First-principles data

When silicon monoselenide (space group Cmcm, #63) is calculated with r2SCAN+D4, the enthalpy of formation is -0.33 eV/atom. We ran HSE06+D3 on CeSCl (space group Pbca, #61) (remark: the magnetic order is undecided) and found that its net magnetization is 0.33 μ_B/atom. When La2AlTe (space group C2/m) (temperature: 300) is calculated with Boltzmann equation in r2SCAN, the mean phonon Γ/ω (r2SCAN, 300 K) is 4.1 % and the Wigner coherence term as a fraction of the total lattice thermal conductivity at 300 K (r2SCAN, Boltzmann transport) is 6.26 %. We ran r2SCAN+rVV10 on the (103) surface of KSrCu2Te4 (space group I4mm) and found that its E_surf is 0.48 J/m².